r²SCAN+SOC gives Ti₂Zr₅N₇ (space group #139) a density of electronic states g(E) within roughly 0.4 eV on either side of the Fermi level of 0.385 states/eV per atom.